First-principles data

Q: What does LC-ωPBE give for gadolinium oxide (space group P63/mmc)?
A: The total magnetic moment per atom is 2.80 μB per atom.

Q: What does HSEsol give for In2AgMnTe4 (space group I-42m) (+3% biaxial strain in the (001) plane)?
A: The total magnetic moment per atom is 0.51 μB per atom.

Q: What does DFT-HSE06 give for beta-plutonium sesquioxide (+3.6% uniaxial strain along [11-20])?
A: The total magnetic moment per atom is 2.00 μB per atom.

Q: What does PBEsol+SOC give for Cu2Fe5Cr (space group I4/mmm) (remark: doubtful)?
A: The total magnetic moment per atom is 1.22 μB per atom.